First-principles data

wurtzite GaN [P63mc], iron–sulfur complex (FeGa–SN), charge 0, spin 2, about Cs symmetry, nucleus: Ga with 4 N at 1.91 to 1.97 Å, 3.23 Å from the atom with the most spin, mean of 2 alike
functional: DD-PBE0 on HSE06 geometries
remark: the isotropic part lacks core polarization
isotropic hf interaction constant a of ⁶⁹Ga: 12.1 MHz
⁶⁹Ga anisotropic hyperfine parameter b (A∥ = a + 2b): 0.85 MHz

beta-Ga2O3 [C2/m], In on Ga's site next to a vacancy of Ga, charge -2, spin 1/2, on the Ga site with 4 O at a mean 1.84 Å and the Ga site with 6 O at a mean 2.00 Å, about Cs symmetry, nucleus: Ga with 6 O at 1.91 to 2.11 Å, 1.97 Å from the atom with the most spin, mean of 2 alike
functional: r2SCAN on HSE06 geometries
remark: the isotropic part lacks core polarization; in a test radical the isotropic part was over 25% off the all-electron value
isotropic hf interaction constant a of ⁶⁹Ga: -89.8 MHz
⁶⁹Ga anisotropic hyperfine parameter b (A∥ = a + 2b): -0.78 MHz